rev-vdW-DF2 predicts that SiClF adsorbed on Mo/Si-terminated tetragonal MoSi2(110) has a shortest Si-Si bond length at the adsorbate/surface interface of 2.28 Å, a smallest bond length between Si of the adsorbate and Mo of the surface of 2.94 Å and a smallest bond length between Cl of the adsorbate and Mo of the surface of 2.63 Å.